{"compound": "aqueous species Rh(NH2OH)(H2O)5³⁺", "system": "octahedral, singlet, ligand bound by 1 amine N, protonated at O on N; ligand, in any protonation state: hydroxylamine", "method": "ωB97M-V/SMD//B3LYP-D4 with no outer waters", "net atomic charge of rhodium from intrinsic atomic orbitals [e]": 1.39, "IAO fragment charge of the NH2OH ligand [e]": 0.40, "mean IAO charge of the aqua ligands [e]": 0.24, "IAO charge on the most positive H [e]": 0.457}
{"compound": "monoclinic HfO2", "space_group": "P21/c", "system": "Ca on Hf's site, charge -1, spin 1/2, about C1 symmetry, nucleus: Hf with 7 O at 2.04 to 2.22 Å, 2.2 Å from the atom with the most spin", "method": "DD-PBE0 on HSE06 geometries", "remark": "this charge is never the stable one", "Voronoi spin population of the atom [electrons]": -0.011}
{"compound": "pristine Cu(111)", "system": "N atom (bonded to 2 C and W, and to Cu of the surface; one of 2 alike) of intact adsorbed W(NtBu)2(NMe2)2, θ = 0.67 nm⁻²", "method": "r2SCAN+rVV10", "r(N-C) [Å]": 1.47, "r(N-W) [Å]": 2.06, "N–Cu(surf) bond length [Å]": 2.10, "height relative to the topmost heavy atom of the surface before adsorption [Å]": 2.3}
{"compound": "α-cristobalite SiO2(101) with a single-silanol surface concentration of 4.9 × 10¹⁴ cm⁻²", "system": "reaction O-AlBr2* + NH3 → O-AlBr(NH2)* + HBr (co-reactant's ligand exchange; following O-H* + AlBr3 → O-AlBr2* + HBr; the grafted Al is bonded to one O and one OH of the surface), cell area 1.63 nm²", "method": "r2SCAN+rVV10", "remark": "includes a rearrangement of the surface", "ZPE correction to E_ads (before reaction) [eV]": 0.11}